Within PBE, L10 CrPt is found to have a magnetic moment per atom of 1.50 μB/atom.
Within r2SCAN, CrNiRh (P2/m, #10) is found to have a magnetic moment per atom of 0.00 μB/atom.
GdBi2AuO6 (P2/m, #10) was studied in r2SCAN, where its magnetic moment per atom equals 0.00 μB/atom.
Within r2SCAN, ZnCo3O4 (Pmn2_1, #31) is found to have a magnetic moment per atom of 0.00 μB/atom.